DFT results

Compound & Symmetry & Case & Functional & Remark & Result \\
\hline
MoC & - & (11$\bar{2}$0)-oriented slab, about 7 Å thick, with P for the outermost C & DFT (LDA) & - & DOS within ~0.2 eV of E$_F$ 0.565 states/eV per atom \\
HfNbCN & R3m & (11-20) surface, 6.3 Å film & DFT (r2SCAN) & - & DOS within ~0.2 eV of E$_F$ 0.397 states/eV per atom \\
ZrHfSi$_2$(010) surface & Pmc2$_1$, No. 26 & 15.7 Å film & DFT (r2SCAN) & - & DOS within ~0.2 eV of E$_F$ 0.526 states/eV per atom \\
Ga$_2$Au & - & (111)-oriented slab, about 7 Å thick, with In for the outermost Ga & DFT-PBE & - & DOS within ~0.2 eV of E$_F$ 0.417 states/eV per atom \\
NiAs-type PtSn & P63/mmc & (11-20) surface, 4.1 Å film & revPBE & - & DOS within ~0.2 eV of E$_F$ 0.551 states/eV per atom \\
Sn$_2$Cu$_2$AuPd & I4mm, No. 107 & - & DFT-PBE & - & DOS within ~0.2 eV of E$_F$ 0.328 states/eV per atom \\
PtSc$_2$Li(110) surface & Fm$\bar{3}$m, No. 225 & 6.9 Å film & DFT (LDA) & - & DOS within ~0.2 eV of E$_F$ 1.236 states/eV per atom \\
Al$_2$CuNi & P4/mmm, No. 123 & - & DFT (r2SCAN) & - & DOS within ~0.2 eV of E$_F$ 0.219 states/eV per atom \\
VN & F-43m & - & r2SCAN+rVV10 & - & DOS within ~0.2 eV of E$_F$ 0.915 states/eV per atom; mean Fermi speed 2.566 10⁵ m/s \\
Mo$_3$NbTaTi(010) surface & Cmm2, No. 35 & 4.5 Å film & DFT (LDA) & - & DOS within ~0.2 eV of E$_F$ 1.094 states/eV per atom \\
AlCuCo & - & (100)-oriented slab, about 7 Å thick & DFT-PBEsol & doubtful & DOS within ~0.2 eV of E$_F$ 0.993 states/eV per atom \\
B2 AlPt & Pm$\bar{3}$m, No. 221 & - & DFT (LDA) & - & DOS within ~0.2 eV of E$_F$ 0.341 states/eV per atom \\
monoclinic CoSb2 & P21/c & (001) surface, 11.5 Å film & DFT-PBEsol & - & DOS within ~0.2 eV of E$_F$ 0.456 states/eV per atom \\
HfZrC2 & P4/mmm & (110) surface, 9.4 Å film & DFT (r2SCAN) & - & DOS within ~0.2 eV of E$_F$ 0.121 states/eV per atom \\
Co(001) surface & Fd$\bar{3}$m, No. 227 & 7.6 Å film & DFT-PBE & - & DOS within ~0.2 eV of E$_F$ 1.257 states/eV per atom; spin polarization ratio near the Fermi energy -74.59 %; largest atomic spin magnetic moment 1.907 μ_B \\
B1 CdO(001) surface & - & 12.0 Å film & DFT-PBE & - & DOS within ~0.2 eV of E$_F$ 0.061 states/eV per atom \\
WGeSi(100) surface & I4mm, No. 107 & 6.5 Å film & DFT (LDA) & - & DOS within ~0.2 eV of E$_F$ 0.739 states/eV per atom \\
mackinawite (FeS) & P4/nmm & sheet, 1 layer & r2SCAN+rVV10 & - & DOS within ~0.2 eV of E$_F$ 0.480 states/eV per atom \\
NiLa$_2$S$_4$(100) surface & I4/mmm, No. 139 & 7.0 Å film & DFT-PBE & - & DOS within ~0.2 eV of E$_F$ 0.516 states/eV per atom; spin polarization ratio near the Fermi energy -56.41 %; largest atomic spin magnetic moment 0.644 μ_B \\
MoTiN$_2$ & P$\bar{6}$m2, No. 187 & - & DFT-PBEsol & - & DOS within ~0.2 eV of E$_F$ 0.577 states/eV per atom; mean Fermi speed 2.733 10⁵ m/s \\
1T-TiSe$_2$ & - & two-dimensional structure, 3 layers & PBE+D3(BJ) & - & DOS within ~0.2 eV of E$_F$ 0.296 states/eV per atom \\
NbTa$_2$P$_3$ & - & (10$\bar{1}$0)-oriented slab, about 10 Å thick ({11-20} on the underlying hexagonal axes), with Mo for the outermost Ta & r2SCAN+rVV10 & - & DOS within ~0.2 eV of E$_F$ 0.548 states/eV per atom \\
rock-salt TaC(001) surface & - & 17.9 Å film & DFT-PBE & - & DOS within ~0.2 eV of E$_F$ 0.332 states/eV per atom \\
B2 FeV(110) surface & - & 6.0 Å film & DFT (r2SCAN) & doubtful & DOS within ~0.2 eV of E$_F$ 0.843 states/eV per atom; spin polarization ratio near the Fermi energy -29.77 %; largest atomic spin magnetic moment 2.201 μ_B \\